First-principles data

Compound, Case, Theory, Remark, "E_ads − E_ads(clean surface), positive if weaker [eV]"
BH₂ on Mo(110) with 1.7 preadsorbed (CH₃)₃CN per nm², lateral cell area: 1.75 nm², optB88-vdW//rev-vdW-DF2, the same calculation in rev-vdW-DF2 missed its lab check on clean surfaces; the clean surface's cell may differ in width, -0.09
H* on Rh(111) with 7.6 pre-adsorbed H* per nm², lateral cell area: 1.57 nm², RPBE//rev-vdW-DF2, the same calculation in rev-vdW-DF2 missed its lab check on clean surfaces; the clean surface's cell may differ in width, 0.04